Computed values

MoSi$_2$ in I4/mmm, no. 139, Cl$_\text{i}$, competing low-energy geometry, Cl_Si plus the kicked-out Si in an off-lattice position, Cl coordination: 5 Mo + 5 Si, d(Cl–nearest ideal Si site) = 0.22 Å by r²SCAN → shortest Cl-Mo distance 2.42 Å, shortest Cl-Si distance 2.62 Å
Mo in Im-3m, Si-Cl pair (Si on Mo's site and Cl on Mo's site), 108-site supercell, 4.79 Å apart, on lattice sites 4.46 Å apart, sharing no host neighbours by r²SCAN → shortest Cl-Mo distance 2.50 Å, displacement of Cl off the lattice site 0.42 Å